Calculated properties

Formula; System; Theory; Remark; Result
HCOOH* → COOH* + H* on Mo(110) precovered with 3.6 PF3/nm²; A = 1.12 nm²; optB88-vdW//rev-vdW-DF2; the same calculation in rev-vdW-DF2 missed its lab check on clean surfaces' barriers; "activation energy from the adsorbed reactant 0.51 eV; transition-state energy relative to the separately adsorbed products 0.88 eV; transition-state energy relative to that on the clean surface, both referenced to the gas phase -0.15 eV"
the reaction Rh(C2H4)2(acac)* → Rh(C2H4)(acac)* + C2H4* on Rh(211) precovered with 11.2 B per nm²; 1.78 nm² cell, acac: acetylacetonate; rev-vdW-DF2; "this method missed its lab check on clean surfaces' barriers; DFT didn't follow the whole path"; "activation energy from the adsorbed reactant 0.11 eV; transition-state energy referenced to the vapour-phase reactant -2.63 eV"